- amorphous 1:2:1 indium-gallium-zinc oxide, O atom (of a hydroxyl; neighbours Ga at 1.93 Å (which has 5 O), Ga at 1.93 Å (4 O); H at 0.970 Å; 0.97 Å from the defect) at interstitial H (charge +1; as a hydroxyl; nearest metals Ga at 2.5 Å, Ga at 2.5 Å, Zn at 2.9 Å, In at 3.0 Å and In at 4.0 Å): LAK ΔSCF on r²SCAN geometries (remark: a learned potential made the glass; includes a lasting rearrangement of the glass; without the cell's charged background, about 0.2 eV higher per unit of positive charge) XPS chemical shift ΔEb of the O 1s level relative to its mean in the defect-free film 2.23 eV
- bilayer of GaSe-type GaInS2 (S-In-Ga-S from the bottom) on PtSe2 midway between AbC AbbA and AbC BccB stacking, site letters run upward, cations lowercase and anions uppercase, layers constrained to equal in-plane lattice constants: rev-vdW-DF2 (remark: not checked against measurements) potential step ΔV (upper minus lower vacuum) 360.8 mV
- the product complex of the gas-phase ligand exchange GaF3 + SiCl4 → GaClF2 + SiCl3F, singlet: r²SCAN-D4//ωB97X-D3(BJ) (remark: not checked against measurements) relative enthalpy at 298 K (vs. separated reactants) -126.5 kJ/mol
- H-covered InN(0001), reaction H* + H* → H2(g) (recombinative desorption) at two neighbouring top atoms (In-H and In-H), H on three top atoms in four, 1.30 nm² cell: transition-state theory on r²SCAN+rVV10 (remark: this method missed its lab check on barriers) lg(k/s⁻¹) at 400 °C 4.1, lg(k/s⁻¹) at 550 °C 5.7, lg(k/s⁻¹) at 700 °C 6.9